{"formula": "amorphous HfO₂ with a surface OH concentration of 6.7 per nm²", "case": "reaction O-H* + ZrCp(NMe2)3 → O-Zr(C5H5)(NMe2)2* + HNMe2 (first ligand exchange), in-plane supercell area 1.19 nm²", "xc": "rev-vdW-DF2//r2SCAN+rVV10", "remark": "r2SCAN+rVV10 missed its lab check on barriers; a barrierless path may exist; one patch of a glass that a learned potential made; other bonds change too", "reverse barrier (from the adsorbed products) [eV]": 0.58, "overall barrier (largest rise from any state to a later one, desorption included) [eV]": 0.48}
{"formula": "O vacancy near the SiO₂/polar-Al₀.₂₅Ga₀.₇₅N interfaces", "case": "1.0 Å into the amorphous SiO2 from interface 1, the metal face, (0001), of Al0.25Ga0.75N against SiO2, total charge 0, reaction: the O vacancy + H2 → 2 H on its cations", "xc": "r2SCAN", "remark": "one path at one site in one model; not checked against measurements", "reverse barrier [eV]": 1.33}
{"formula": "a regular Zn-O bond near the interface of amorphous HfO2 on amorphous InGaZn4O7", "case": "0.2 Å into the amorphous HfO2 from interface 1, total charge 0, reaction: Zn-O + H2 → Zn-H + H-O", "xc": "HSE06", "remark": "one path at one site in one model; an end point may not be fully relaxed; not checked against measurements", "reverse barrier [eV]": 1.06}
{"formula": "threefold-coordinated Si with two O and one Si neighbours and an unpaired dangling bond, near the SiO₂/Si(111) interface", "case": "1.4 Å into the amorphous SiO2 from interface 1, total charge +1, reaction: Si-H + H on an anion → bare Si + H2", "xc": "HISS", "remark": "one path at one site in one model; the same calculation in HSE06 missed its lab check", "reverse barrier [eV]": 0.63}
{"formula": "regular Ga-O bond near the a-HfO₂/a-InGa₃Zn₂O₈ interface", "case": "2.2 Å into the amorphous InGa3Zn2O8 from interface 1, total charge 0, reaction: Ga-O + HF → Ga-F + H-O", "xc": "HSE06", "remark": "one path at one site in one model; the bonds that change differ from those named; an end point may not be fully relaxed; more than one step, with one saddle converged; the path dips below its end; the products have a lower arrangement; not checked against measurements", "reverse barrier [eV]": 0.58}
{"formula": "low-cristobalite SiO₂(101) carrying 4.9 single silanol (≡Si–OH) sites per nm²", "case": "etch step (*O)3Si(CF3) + HF(g) + H2O(g) → (*O)2SiF(CF3) + *OH + H2O(g) (HF breaking the Si-O back bond, with H2O as the proton's relay), A_cell = 1.63 nm²", "xc": "HSE06-D3(BJ)//r2SCAN+rVV10 with a CCSD(T) cluster correction", "remark": "r2SCAN+rVV10 missed its lab check on barriers; a lower path may exist; the product is barely a minimum; the saddle may be that of another motion", "reverse barrier (from the adsorbed products) [eV]": 0.01}
{"formula": "Si₄O₅N₂ layer on Si(001)", "case": "Si dangling bond (backed by three Si, a centre of the Pb family) near the interface, 0.9 Å into the Si from interface 1, total charge 0, reaction: Si• + H2 → Si-H + H", "xc": "RPBE", "remark": "one path at one site in one model; the released atom ends up bonded, not free; the same calculation in HSE06 missed its lab check", "reverse barrier [eV]": 0.27}
{"formula": "an O vacancy near the interface of Al2O3 on Al0.25Ga0.75N(0001)", "case": "0.8 Å into the amorphous Al2O3 from interface 1, the Ga face, (0001), of Al0.25Ga0.75N against Al2O3, total charge 0, reaction: the O vacancy + H2 → 2 H on its cations", "xc": "r2SCAN+rVV10", "remark": "one path at one site in one model; an end point may not be fully relaxed; more than one step, with one saddle converged; the path dips below its end; the products have a lower arrangement; not checked against measurements", "reverse barrier [eV]": 0.88}
{"formula": "dangling bond on an As atom bonded to three Ga, near the HfO₂–GaAs(110) interface", "case": "1.3 Å into the GaAs from interface 1, the upper (110) face of GaAs against HfO2, total charge 0, reaction: As• + H2 → As-H + H", "xc": "HSE06", "remark": "one path at one site in one model; the released atom ends up bonded, not free; an end point may not be fully relaxed; not checked against measurements", "reverse barrier [eV]": 0.11}
{"formula": "bare IrO2(110)", "case": "etch step CF4(g) → CF3 (on 1 Ir and 1 O) + F (on 1 Ir) (CF4 breaking its C-F bond), 1.20 nm² cell", "xc": "rev-vdW-DF2//r2SCAN+rVV10", "remark": "not checked against measurements; a structure isn't fully relaxed; its electronic state is in doubt", "reverse barrier [eV]": 2.89}
{"formula": "Mo(110) bearing 5.4 terrace Cl per nm²", "case": "etch step *MoO2 + *Cl → MoO2Cl(g) (the Mo is an adatom, and takes Cl from the terrace), 1.12 nm² slab cell", "xc": "r2SCAN+rVV10", "remark": "not checked against measurements; a lower path may exist; the product is barely a minimum", "reverse barrier (from the adsorbed products) [eV]": 0.02}
{"formula": "clean Si(001)-2×1 with rebonded SB steps", "case": "reaction SiH3CH3(g) → SiH2CH3* + H* (dissociative adsorption) at two neighbouring rebonded atoms at a step's foot (bare Si and bare Si), 4.73 nm² cell", "xc": "r2SCAN+rVV10", "remark": "this method missed its lab check on barriers; a structure isn't fully relaxed; the steps were kept buckled, though a level form with spins is lower in some methods", "reverse barrier [eV]": 2.09}